First-principles data

- AsSAt in P21/m, no. 11: PBEsol (remark: doubtful) mean electronic dielectric constant ε_∞ 13.84, n_avg (long-wavelength limit, mean over directions) 3.720
- BeCdSnSiP4 in I-4: PBEsol mean electronic dielectric constant ε_∞ 11.37, n_avg (long-wavelength limit, mean over directions) 3.372
- Sr3Sc4O9 in R3, no. 146: r2SCAN+D3(BJ) mean electronic dielectric constant ε_∞ 4.009, n_avg (long-wavelength limit, mean over directions) 2.002, optical birefringence (extraordinary minus ordinary) 0.045
- Ga2S3 in R-3, no. 148: r2SCAN (remark: doubtful) mean electronic dielectric constant ε_∞ 8.783, n_avg (long-wavelength limit, mean over directions) 2.963; vs experimental value: Ga2S3 (γ, F-43m): electronic permittivity 5.8 (298 K, infrared reflectivity)
- CsMg3ZnPAs2 in Pmm2, no. 25: PBEsol (remark: doubtful) mean electronic dielectric constant ε_∞ 8.312, n_avg (long-wavelength limit, mean over directions) 2.883
- MgGa2GeO6 in R3, no. 146, in the unit cell of MgGa2SnO6: EV93 mean electronic dielectric constant ε_∞ 4.002, n_avg (long-wavelength limit, mean over directions) 2.001, optical birefringence (extraordinary minus ordinary) -0.030
- CsK2Tl3I6 in Cm, no. 8: PBEsol mean electronic dielectric constant ε_∞ 4.113, n_avg (long-wavelength limit, mean over directions) 2.028
- double perovskite NaLa2TaO6: r2SCAN mean electronic dielectric constant ε_∞ 4.197, n_avg (long-wavelength limit, mean over directions) 2.049
- CsHgBrICl in P21/m: PBEsol mean electronic dielectric constant ε_∞ 3.536, n_avg (long-wavelength limit, mean over directions) 1.880
- RbScGeBr2Cl4 in C2: r2SCAN mean electronic dielectric constant ε_∞ 3.213, n_avg (long-wavelength limit, mean over directions) 1.792
- ordered Al0.6In0.4As in Imm2, no. 44: PBEsol (remark: doubtful) mean electronic dielectric constant ε_∞ 11.26, n_avg (long-wavelength limit, mean over directions) 3.355
- CsRb2AgF4 in Imm2, no. 44: PBEsol mean electronic dielectric constant ε_∞ 2.545, n_avg (long-wavelength limit, mean over directions) 1.595